Relaxed structures from a DFT study of these cases:
- the reaction Hf(SCH3)2* + F* + CH3SH(g) → Hf(SCH3)3* + HF(g) at a top Hf atom (originally bonded to 6 F; already out on the surface, 6.3 Å from its lattice site) on fluorinated monoclinic HfO2(-111), with 18.3 F per nm²
- the reaction Hf(SCH3)3* + F* → Hf vacancy + HfF(SCH3)3(g) at a top Hf atom (originally bonded to 6 F; already out on the surface, 6.3 Å from its lattice site) on fluorinated monoclinic HfO2(-111), with 18.3 F per nm²
- the reaction Hf* + 4 F* → Hf vacancy + HfF4(g) at a top Hf atom (originally bonded to 6 F; already out on the surface, 6.3 Å from its lattice site) on fluorinated monoclinic HfO2(-111), with 18.3 F per nm²
- the reaction Hf* + 4 F* + 3 CH3SH(g) → Hf vacancy + HfF(SCH3)3(g) + 3 HF(g) at a top Hf atom (originally bonded to 6 F; already out on the surface, 6.3 Å from its lattice site) on fluorinated monoclinic HfO2(-111), with 18.3 F per nm²
- a top Hf atom (originally bonded to 6 F; already out on the surface, 6.3 Å from its lattice site) carrying 2 SCH3 (the surface has 2 F fewer) on fluorinated monoclinic HfO2(-111), with 18.3 F per nm²
- a top Hf atom (originally bonded to 6 F; already out on the surface, 6.3 Å from its lattice site) carrying 3 SCH3 (the surface has 3 F fewer) on fluorinated monoclinic HfO2(-111), with 18.3 F per nm²

They can include metastable forms and reference structures, such as a clean host or a free molecule. Learned potentials proposed many of the starting structures, and made any amorphous part.

A slab (C3F45H9Hf36O48S3), relaxed in r2SCAN+rVV10 with the first 48 atoms held:
144
Lattice="11.8704 0 0 -4.9449 11.0328 0 0 0 30" pbc="T T F"
F 9.338 1.95 6.002
F 3.736 5.632 6
F -1.868 9.308 6
F 6.496 1.331 6.55
F 0.893 5.012 6.549
F 7.156 8.689 6.55
F 2.478 2.904 6.79
F 8.741 6.584 6.793
F 3.136 10.257 6.793
F -0.059 2.375 6.91
F 6.208 6.051 6.912
F 0.603 9.726 6.913
F 7.902 3.656 7.112
F 2.297 7.333 7.113
F -3.308 11.009 7.113
F 10.588 0.273 7.436
F 4.982 3.952 7.436
F -0.624 7.63 7.437
O 4.238 0.622 7.831
Hf 9.644 2.478 7.787
O -1.368 4.301 7.831
Hf 4.039 6.155 7.787
O 4.898 7.978 7.832
Hf -1.566 9.832 7.787
Hf 6.326 0.195 8.047
Hf 0.721 3.875 8.045
Hf 6.986 7.552 8.046
Hf 3.796 2.488 8.232
Hf -1.809 6.166 8.234
Hf 4.457 9.844 8.233
F 8.348 0.873 8.5
F 2.743 4.551 8.499
F -2.862 8.229 8.502
Hf 0.484 0.349 8.714
Hf 6.749 4.027 8.713
Hf 1.143 7.705 8.713
F 1.806 2.053 8.871
O 5.873 2.157 8.941
F 8.072 5.729 8.873
O 0.267 5.835 8.941
F 2.467 9.407 8.875
O 6.533 9.512 8.942
O -0.677 2.062 9.205
O 5.588 5.74 9.205
O -0.017 9.419 9.206
O 8.494 3.226 9.455
O 2.889 6.904 9.455
O -2.716 10.583 9.456
O 3.798 2.898 10.187
O -1.796 6.584 10.172
O 4.475 10.296 10.168
O 6.611 0.187 10.49
O 1.004 3.871 10.521
O 7.259 7.556 10.491
O 0.215 0.27 10.805
O 6.478 3.937 10.813
O 0.881 7.62 10.821
Hf 5.498 1.973 11.093
Hf -0.129 5.664 11.121
Hf 6.154 9.334 11.103
O 4.211 0.423 11.247
O 4.86 7.776 11.236
Hf -0.278 2.304 11.264
O -1.387 4.075 11.291
Hf 5.975 5.993 11.288
Hf 0.378 9.677 11.321
Hf 8.533 3.496 11.522
O 4.011 5.358 11.535
Hf 2.933 7.16 11.481
Hf -2.673 10.839 11.496
O 9.664 1.691 11.633
O -1.561 9.044 11.558
Hf 8.373 0.1 11.744
Hf -2.848 7.473 11.741
Hf 2.766 3.774 11.772
O 8.017 5.543 11.992
O 2.444 9.206 12.042
O 1.751 1.842 12.062
O 7.228 1.895 12.299
O 1.634 5.599 12.34
O -3.964 9.283 12.304
O -1.2 6.495 12.646
O 5.082 10.162 12.638
O 4.508 2.876 12.69
O 5.957 6.261 13.338
F -0.154 2.639 13.367
O 0.484 10.059 13.367
O 8.669 3.671 13.601
O 3.26 7.31 13.583
O -2.263 11.01 13.558
O 2.402 3.679 13.907
O -3.253 7.342 13.861
O 8.049 0.024 13.959
F 0.712 7.519 13.971
Hf 7.674 5.408 14.101
Hf 2.15 9.1 14.144
O 0.169 0.13 14.199
Hf 1.496 1.627 14.193
Hf 7.697 2.106 14.478
F 0.016 5.181 14.527
Hf 1.997 5.704 14.487
F 6.214 8.727 14.466
Hf -3.553 9.378 14.546
Hf 5.185 10.757 14.635
F 5.679 1.359 14.665
Hf 4.516 3.408 14.665
O 6.448 3.8 14.671
Hf -1.278 6.886 14.691
F 9.758 1.687 14.821
O -1.532 8.884 14.896
O 3.996 5.297 15.031
Hf 4.901 7.099 15.022
Hf -0.682 10.692 15.05
F 3.398 1.719 15.15
F 3.972 9.104 15.241
F 9.284 5.497 15.45
F 6.686 6.249 15.715
F 2.317 7.343 15.741
F 1.139 9.76 15.745
F -2.868 10.929 15.823
F 1.074 2.431 16.042
F 7.958 8.609 16.255
F 7.694 1.975 16.378
F 1.704 4.87 16.376
F -0.403 6.904 16.404
F 5.65 10.584 16.48
F 4.373 0.014 16.921
F 4.765 7.304 16.912
S 4.463 3.03 17.322
Hf 2.015 3.346 17.768
H 6.441 4.252 17.807
H 5.027 5.348 17.864
C 5.408 4.368 18.131
H 1.115 6.796 18.115
H -4.289 10.784 18.058
H 2.878 6.939 18.335
H -2.534 10.976 18.33
C 1.423 0.05 18.768
C 1.936 6.693 18.819
H 5.33 4.208 19.203
S 1.103 1.776 19.304
S 2 4.986 19.473
H 1.777 7.343 19.675
H -3.596 10.473 19.665

A slab (C3F45H9Hf36O48S3), relaxed in r2SCAN+rVV10 with the first 48 atoms held:
144
Lattice="11.8704 0 0 -4.9449 11.0328 0 0 0 30" pbc="T T F"
F 9.338 1.95 6.002
F 3.736 5.632 6
F -1.868 9.308 6
F 6.496 1.331 6.55
F 0.893 5.012 6.549
F 7.156 8.689 6.55
F 2.478 2.904 6.79
F 8.741 6.584 6.793
F 3.136 10.257 6.793
F -0.059 2.375 6.91
F 6.208 6.051 6.912
F 0.603 9.726 6.913
F 7.902 3.656 7.112
F 2.297 7.333 7.113
F -3.308 11.009 7.113
F 10.588 0.273 7.436
F 4.982 3.952 7.436
F -0.624 7.63 7.437
O 4.238 0.622 7.831
Hf 9.644 2.478 7.787
O -1.368 4.301 7.831
Hf 4.039 6.155 7.787
O 4.898 7.978 7.832
Hf -1.566 9.832 7.787
Hf 6.326 0.195 8.047
Hf 0.721 3.875 8.045
Hf 6.986 7.552 8.046
Hf 3.796 2.488 8.232
Hf -1.809 6.166 8.234
Hf 4.457 9.844 8.233
F 8.348 0.873 8.5
F 2.743 4.551 8.499
F -2.862 8.229 8.502
Hf 0.484 0.349 8.714
Hf 6.749 4.027 8.713
Hf 1.143 7.705 8.713
F 1.806 2.053 8.871
O 5.873 2.157 8.941
F 8.072 5.729 8.873
O 0.267 5.835 8.941
F 2.467 9.407 8.875
O 6.533 9.512 8.942
O -0.677 2.062 9.205
O 5.588 5.74 9.205
O -0.017 9.419 9.206
O 8.494 3.226 9.455
O 2.889 6.904 9.455
O -2.716 10.583 9.456
O 3.812 2.919 10.165
O -1.811 6.572 10.186
O 4.485 10.282 10.168
O 6.622 0.202 10.5
O 0.989 3.885 10.488
O 7.283 7.531 10.562
O 0.21 0.261 10.804
O 6.487 3.941 10.806
O 0.877 7.618 10.811
Hf 5.502 1.969 11.096
Hf -0.139 5.672 11.113
Hf 6.174 9.329 11.123
O 4.201 0.424 11.201
Hf -0.273 2.309 11.249
O 4.869 7.768 11.228
O -1.398 4.079 11.297
Hf 0.364 9.679 11.298
Hf 5.988 5.986 11.358
Hf 8.529 3.482 11.471
Hf 2.949 7.171 11.465
Hf -2.68 10.861 11.521
O 9.665 1.696 11.599
O 4.027 5.364 11.593
O -1.572 9.048 11.564
Hf 8.391 0.109 11.732
Hf 2.757 3.753 11.73
Hf -2.829 7.465 11.802
O 1.707 1.872 12.028
O 2.438 9.198 12.001
O 8.039 5.471 12.101
O 7.272 1.933 12.316
O 1.641 5.607 12.314
O -3.949 9.301 12.344
O 4.432 2.821 12.615
O 5.102 10.158 12.644
O -1.141 6.488 12.678
F -0.222 2.667 13.338
O 0.46 10.08 13.321
O 6.008 6.374 13.389
O 2.69 0.091 13.589
F 8.818 3.61 13.631
O 3.244 7.344 13.612
O 2.411 3.671 13.879
O -3.231 7.348 13.894
O 3.087 11.016 13.868
F 0.77 7.528 14.042
Hf 2.13 9.17 14.078
O 6.437 3.787 14.211
Hf 7.66 5.418 14.212
O 0.165 0.112 14.27
Hf 1.41 1.711 14.259
Hf 2.1 5.688 14.376
O 5.574 1.385 14.639
Hf 7.486 1.977 14.56
Hf 4.527 3.287 14.6
F 6.175 8.741 14.587
Hf -3.532 9.386 14.587
Hf -1.204 6.98 14.732
Hf 5.171 10.729 14.665
F 9.614 1.632 14.835
F 0.201 5.248 14.831
O -1.498 8.952 14.781
O 4.031 5.231 15.027
Hf -0.686 10.829 15.003
Hf 4.853 7.078 15.122
F -2.421 5.461 15.295
F 3.874 9.104 15.296
F 3.246 1.816 15.368
F 1.045 9.688 15.701
F 6.649 6.206 15.778
F 0.751 2.457 15.89
F 2.39 6.974 15.895
F -2.757 10.826 15.912
F 7.441 0.797 16.306
F 8.039 8.519 16.26
H -1.5 3.518 16.503
F -0.551 7.066 16.522
F 5.586 10.638 16.529
F 5.099 3.117 16.585
S 7.972 3.542 16.69
F 4.834 7.408 16.978
C 9.667 3.157 17.249
H 9.787 2.087 17.393
S 4.586 0.081 17.607
H 2.941 1.867 17.871
Hf 6.391 1.87 17.921
H 2.52 9.839 18.055
H 9.815 3.679 18.192
H 2.311 0.262 18.312
H 4.238 10.255 18.278
C 3.163 0.931 18.377
C 3.273 10.172 18.767
F 5.65 2.981 19.243
H 3.417 1.118 19.418
S 7.762 0.744 19.526
H 3.333 9.45 19.578

A slab (C3F45H9Hf36O48S3), relaxed in r2SCAN+rVV10 with the first 48 atoms held:
144
Lattice="11.8704 0 0 -4.9449 11.0328 0 0 0 30" pbc="T T F"
F 9.338 1.95 6.002
F 3.736 5.632 6
F -1.868 9.308 6
F 6.496 1.331 6.55
F 0.893 5.012 6.549
F 7.156 8.689 6.55
F 2.478 2.904 6.79
F 8.741 6.584 6.793
F 3.136 10.257 6.793
F -0.059 2.375 6.91
F 6.208 6.051 6.912
F 0.603 9.726 6.913
F 7.902 3.656 7.112
F 2.297 7.333 7.113
F -3.308 11.009 7.113
F 10.588 0.273 7.436
F 4.982 3.952 7.436
F -0.624 7.63 7.437
O 4.238 0.622 7.831
Hf 9.644 2.478 7.787
O -1.368 4.301 7.831
Hf 4.039 6.155 7.787
O 4.898 7.978 7.832
Hf -1.566 9.832 7.787
Hf 6.326 0.195 8.047
Hf 0.721 3.875 8.045
Hf 6.986 7.552 8.046
Hf 3.796 2.488 8.232
Hf -1.809 6.166 8.234
Hf 4.457 9.844 8.233
F 8.348 0.873 8.5
F 2.743 4.551 8.499
F -2.862 8.229 8.502
Hf 0.484 0.349 8.714
Hf 6.749 4.027 8.713
Hf 1.143 7.705 8.713
F 1.806 2.053 8.871
O 5.873 2.157 8.941
F 8.072 5.729 8.873
O 0.267 5.835 8.941
F 2.467 9.407 8.875
O 6.533 9.512 8.942
O -0.677 2.062 9.205
O 5.588 5.74 9.205
O -0.017 9.419 9.206
O 8.494 3.226 9.455
O 2.889 6.904 9.455
O -2.716 10.583 9.456
O 3.796 2.903 10.179
O -1.788 6.587 10.191
O 4.489 10.309 10.163
O 6.603 0.195 10.48
O 1.015 3.878 10.525
O 7.275 7.572 10.505
O 0.219 0.258 10.812
O 6.473 3.946 10.816
O 0.882 7.617 10.825
Hf 5.487 1.982 11.105
Hf -0.113 5.66 11.125
Hf 6.16 9.337 11.116
O 4.198 0.413 11.241
O 4.849 7.791 11.192
Hf -0.274 2.309 11.251
O -1.38 4.088 11.272
Hf 5.974 6.01 11.295
Hf 0.372 9.685 11.303
Hf 8.536 3.509 11.51
Hf 2.937 7.171 11.476
Hf -2.671 10.823 11.516
O 9.674 1.7 11.616
O 4.009 5.372 11.554
O -1.566 9.03 11.563
Hf 8.384 0.122 11.715
Hf 2.796 3.759 11.778
Hf -2.844 7.458 11.765
O 8.024 5.553 11.973
O 2.435 9.238 11.998
O 1.735 1.826 12.071
O 7.24 1.902 12.275
O 1.628 5.606 12.364
O -3.958 9.255 12.357
O 5.08 10.161 12.647
O 4.466 2.82 12.674
O -1.144 6.487 12.72
F -0.18 2.664 13.331
O 5.98 6.384 13.308
O 0.446 10.017 13.362
O 8.712 3.69 13.56
O 3.214 7.383 13.574
O -2.269 11.01 13.603
O 8.039 0.048 13.925
O 2.388 3.655 13.894
O -3.201 7.285 13.923
Hf 7.615 5.388 14.074
Hf 2.156 9.179 14.077
O 0.182 0.123 14.235
Hf 1.475 1.662 14.184
F 0.753 7.475 14.242
Hf 7.692 2.136 14.441
O 6.419 3.766 14.454
Hf 2.087 5.687 14.456
F 6.205 8.748 14.538
F 5.622 1.327 14.64
Hf -3.557 9.372 14.598
Hf 4.489 3.369 14.749
F 0.046 5.125 14.74
Hf -1.282 6.908 14.725
Hf 5.186 10.776 14.654
F 9.754 1.705 14.809
O 4.062 5.306 14.858
O -1.495 8.86 14.955
Hf 4.856 7.135 15.097
Hf -0.698 10.722 15.103
F 3.279 1.727 15.275
F 3.931 9.15 15.265
F 6.604 6.182 15.688
F 1.155 9.734 15.729
F 2.611 7.143 15.85
F 0.613 2.532 15.862
F -2.84 10.813 15.912
S 9.282 4.991 16.064
F 7.629 1.914 16.324
F 1.94 4.692 16.275
F 8.001 8.48 16.264
F 5.637 10.606 16.492
F 4.787 3.245 16.633
F 4.441 0.017 16.959
F 4.911 7.402 16.97
Hf 0.076 4.192 17.106
S -0.465 6.708 17.237
C 8.459 5.539 17.604
H 8.248 6.603 17.565
H 7.543 4.958 17.677
H 1.661 7.809 17.697
F -1.232 3.15 17.984
C 0.669 7.818 18.134
H 0.243 8.818 18.094
H 3.573 4.248 18.411
H 9.13 5.293 18.422
H 2.838 5.866 18.387
C 2.911 4.931 18.936
S 1.276 4.146 19.16
H 0.694 7.457 19.16
H 3.299 5.127 19.934

A slab (C3F45H9Hf36O48S3), relaxed in r2SCAN+rVV10 with the first 48 atoms held:
144
Lattice="11.8704 0 0 -4.9449 11.0328 0 0 0 30" pbc="T T F"
F 9.338 1.95 6.002
F 3.736 5.632 6
F -1.868 9.308 6
F 6.496 1.331 6.55
F 0.893 5.012 6.549
F 7.156 8.689 6.55
F 2.478 2.904 6.79
F 8.741 6.584 6.793
F 3.136 10.257 6.793
F -0.059 2.375 6.91
F 6.208 6.051 6.912
F 0.603 9.726 6.913
F 7.902 3.656 7.112
F 2.297 7.333 7.113
F -3.308 11.009 7.113
F 10.588 0.273 7.436
F 4.982 3.952 7.436
F -0.624 7.63 7.437
O 4.238 0.622 7.831
Hf 9.644 2.478 7.787
O -1.368 4.301 7.831
Hf 4.039 6.155 7.787
O 4.898 7.978 7.832
Hf -1.566 9.832 7.787
Hf 6.326 0.195 8.047
Hf 0.721 3.875 8.045
Hf 6.986 7.552 8.046
Hf 3.796 2.488 8.232
Hf -1.809 6.166 8.234
Hf 4.457 9.844 8.233
F 8.348 0.873 8.5
F 2.743 4.551 8.499
F -2.862 8.229 8.502
Hf 0.484 0.349 8.714
Hf 6.749 4.027 8.713
Hf 1.143 7.705 8.713
F 1.806 2.053 8.871
O 5.873 2.157 8.941
F 8.072 5.729 8.873
O 0.267 5.835 8.941
F 2.467 9.407 8.875
O 6.533 9.512 8.942
O -0.677 2.062 9.205
O 5.588 5.74 9.205
O -0.017 9.419 9.206
O 8.494 3.226 9.455
O 2.889 6.904 9.455
O -2.716 10.583 9.456
O 3.812 2.919 10.165
O -1.811 6.572 10.186
O 4.484 10.282 10.169
O 6.622 0.202 10.5
O 0.989 3.885 10.487
O 7.283 7.531 10.561
O 0.21 0.261 10.804
O 6.487 3.941 10.806
O 0.877 7.618 10.811
Hf 5.503 1.969 11.097
Hf -0.139 5.672 11.113
Hf 6.174 9.329 11.123
O 4.201 0.424 11.202
Hf -0.273 2.309 11.248
O 4.869 7.769 11.229
O -1.398 4.079 11.297
Hf 0.364 9.679 11.298
Hf 5.988 5.986 11.358
Hf 8.529 3.481 11.471
Hf 2.949 7.171 11.465
Hf -2.679 10.861 11.522
O 9.664 1.696 11.598
O 4.027 5.364 11.592
O -1.572 9.048 11.564
Hf 8.392 0.109 11.733
Hf 2.757 3.753 11.729
Hf -2.829 7.465 11.802
O 1.707 1.872 12.028
O 2.438 9.198 12.001
O 8.038 5.47 12.1
O 7.272 1.932 12.317
O 1.64 5.607 12.314
O -3.95 9.301 12.344
O 4.432 2.822 12.615
O 5.103 10.16 12.645
O -1.142 6.487 12.677
F -0.223 2.665 13.338
O 0.46 10.079 13.321
O 6.008 6.372 13.388
O 2.689 0.091 13.59
F 8.817 3.609 13.63
O 3.244 7.343 13.613
O 2.411 3.671 13.879
O -3.231 7.348 13.895
O 3.087 11.015 13.869
F 0.77 7.527 14.041
Hf 2.13 9.17 14.078
O 6.436 3.786 14.214
Hf 7.66 5.417 14.211
O 0.166 0.111 14.275
Hf 1.409 1.712 14.258
Hf 2.1 5.688 14.377
O 5.573 1.385 14.638
Hf 7.485 1.976 14.56
Hf 4.526 3.286 14.599
F 6.174 8.74 14.587
Hf -3.532 9.386 14.588
Hf -1.205 6.978 14.731
Hf 5.171 10.728 14.667
F 9.613 1.631 14.835
F 0.2 5.246 14.829
O -1.497 8.95 14.779
O 4.03 5.23 15.026
Hf -0.686 10.828 15.005
Hf 4.854 7.077 15.122
F -2.421 5.459 15.293
F 3.873 9.103 15.299
F 3.245 1.815 15.368
F 1.044 9.686 15.702
F 6.651 6.207 15.777
F 0.752 2.457 15.89
F 2.384 6.97 15.896
F -2.75 10.821 15.915
F 7.438 0.797 16.307
F 8.036 8.521 16.261
H -1.5 3.52 16.503
F -0.555 7.064 16.522
F 5.584 10.637 16.531
F 5.1 3.116 16.586
S 7.974 3.542 16.689
F 4.83 7.4 16.98
C 9.669 3.159 17.249
H 9.79 2.089 17.394
S 4.59 0.081 17.607
H 2.917 1.843 17.86
Hf 6.391 1.873 17.922
H 2.559 9.845 18.05
H 9.816 3.681 18.191
H 2.321 0.235 18.338
H 4.27 10.268 18.311
C 3.163 0.921 18.381
C 3.294 10.181 18.779
F 5.653 2.987 19.244
H 3.425 1.132 19.415
S 7.764 0.752 19.529
H 3.339 9.459 19.591

A slab (C3F45H9Hf36O48S3), relaxed in r2SCAN+rVV10 with the first 48 atoms held:
144
Lattice="11.8704 0 0 -4.9449 11.0328 0 0 0 30" pbc="T T F"
F 9.338 1.95 6.002
F 3.736 5.632 6
F -1.868 9.308 6
F 6.496 1.331 6.55
F 0.893 5.012 6.549
F 7.156 8.689 6.55
F 2.478 2.904 6.79
F 8.741 6.584 6.793
F 3.136 10.257 6.793
F -0.059 2.375 6.91
F 6.208 6.051 6.912
F 0.603 9.726 6.913
F 7.902 3.656 7.112
F 2.297 7.333 7.113
F -3.308 11.009 7.113
F 10.588 0.273 7.436
F 4.982 3.952 7.436
F -0.624 7.63 7.437
O 4.238 0.622 7.831
Hf 9.644 2.478 7.787
O -1.368 4.301 7.831
Hf 4.039 6.155 7.787
O 4.898 7.978 7.832
Hf -1.566 9.832 7.787
Hf 6.326 0.195 8.047
Hf 0.721 3.875 8.045
Hf 6.986 7.552 8.046
Hf 3.796 2.488 8.232
Hf -1.809 6.166 8.234
Hf 4.457 9.844 8.233
F 8.348 0.873 8.5
F 2.743 4.551 8.499
F -2.862 8.229 8.502
Hf 0.484 0.349 8.714
Hf 6.749 4.027 8.713
Hf 1.143 7.705 8.713
F 1.806 2.053 8.871
O 5.873 2.157 8.941
F 8.072 5.729 8.873
O 0.267 5.835 8.941
F 2.467 9.407 8.875
O 6.533 9.512 8.942
O -0.677 2.062 9.205
O 5.588 5.74 9.205
O -0.017 9.419 9.206
O 8.494 3.226 9.455
O 2.889 6.904 9.455
O -2.716 10.583 9.456
O 3.813 2.919 10.162
O -1.812 6.574 10.185
O 4.484 10.28 10.171
O 6.623 0.199 10.499
O 0.987 3.883 10.483
O 7.283 7.532 10.565
O 0.21 0.26 10.805
O 6.487 3.94 10.806
O 0.877 7.62 10.811
Hf 5.506 1.966 11.091
Hf -0.141 5.672 11.11
Hf 6.172 9.332 11.129
O 4.201 0.425 11.201
Hf -0.274 2.308 11.247
O 4.869 7.768 11.234
O -1.398 4.078 11.297
Hf 0.365 9.68 11.302
Hf 5.99 5.985 11.357
Hf 8.528 3.479 11.47
Hf 2.948 7.171 11.465
Hf -2.678 10.863 11.524
O 9.663 1.695 11.595
O 4.027 5.364 11.593
O -1.572 9.049 11.567
Hf 8.395 0.105 11.739
Hf 2.753 3.755 11.72
Hf -2.829 7.467 11.804
O 1.705 1.872 12.028
O 2.439 9.197 12.006
O 8.042 5.469 12.101
O 7.269 1.926 12.316
O 1.639 5.607 12.306
O -3.949 9.305 12.35
O 4.43 2.822 12.605
O -1.143 6.489 12.672
O 5.106 10.163 12.653
F -0.228 2.656 13.339
O 0.462 10.089 13.324
O 6.014 6.372 13.386
O 2.69 0.098 13.597
F 8.817 3.599 13.624
O 3.241 7.34 13.618
O 2.41 3.668 13.87
O -3.227 7.348 13.899
O 3.089 11.013 13.879
F 0.767 7.532 14.027
Hf 2.128 9.172 14.083
O 6.431 3.791 14.204
Hf 7.67 5.411 14.213
O 0.168 0.111 14.308
Hf 1.408 1.715 14.26
Hf 2.099 5.686 14.373
O 5.561 1.397 14.644
Hf 7.484 1.976 14.561
Hf 4.519 3.286 14.575
F 6.181 8.743 14.597
Hf -3.523 9.388 14.592
Hf -1.198 6.982 14.726
Hf 5.169 10.729 14.692
F 9.615 1.634 14.846
F 0.196 5.246 14.814
O -1.489 8.954 14.778
O 4.032 5.23 15.015
Hf -0.681 10.831 15.023
Hf 4.865 7.074 15.1
F -2.398 5.444 15.268
F 3.876 9.081 15.299
F 3.242 1.831 15.381
F 1.045 9.693 15.704
F 6.669 6.226 15.769
F 0.758 2.473 15.891
F 2.331 6.941 15.905
F -2.725 10.817 15.925
F 7.427 0.84 16.304
F 8.044 8.531 16.268
F -0.573 7.053 16.526
F 5.093 3.157 16.595
H -1.519 3.482 16.568
S 7.953 3.592 16.646
F 5.528 10.625 16.558
F 4.797 7.307 16.973
C 9.604 3.169 17.293
H 9.677 2.098 17.471
S 4.612 0.115 17.638
H 2.744 1.671 17.865
Hf 6.344 1.991 17.911
H 9.73 3.714 18.226
H 2.338 0.016 18.363
C 3.096 0.793 18.401
H 4.722 5.198 18.399
H 3.442 3.965 18.552
F 7.654 1.257 19.043
C 4.245 4.487 19.07
H 3.336 1.047 19.429
S 5.48 3.306 19.721
H 3.834 5.021 19.923
